When Cs5Rb6NaO12 [Pmm2] is calculated with WC (remark: doubtful: it includes the strain energy of another functional's geometry), the ΔE_mix vs. Pmmn CsRbO2 and Pmmn RbNaO2 is 13.72 meV per atom.